Compound & Symmetry & Method & Energy relative to the composition-weighted average of CdTe and HgTe in their F-43m forms [meV per atom] \\
\hline
ordered Cd0.25Hg0.75Te & P-43m, No. 215 & Stillinger-Weber (force field) & 0.013 \\